First-principles data

Ba2 Na1 O6 Ru1 (110) (Fm-3m), film thickness 11.6 Å / DFT-r2SCAN / specific surface energy: 0.71 J/m2
Cl1 Hf1 S2 Tl1 (P2_1/m) / DFT-HSE06 (remark: doubtful) / directionally averaged hole effective mass (harmonic mean): 0.889 m_e
Cl6 Nb1 Rb1 (11-20) (R-3m), film thickness 9.6 Å / DFT-PBEsol / electron affinity: 5.14 eV
Al6 C3 N2 (R-3m), H-for-N substitution (H_N), 1/8 substitution / optB88-vdW (remark: doubtful: it includes the strain energy of another functional's geometry) / substitution energy E_sub: 4.44 eV